Calculated properties

When tetradymite-type Sb2Te2Se in R-3m is calculated with r2SCAN+rVV10, the formation energy from the elements is -0.20 eV per atom.